Calculated properties

Compound, Symmetry, Functional, Mean atomic volume [Å³/atom]
Au2Br2Cs6O, "C2/m, monoclinic", r²SCAN+rVV10, 44.9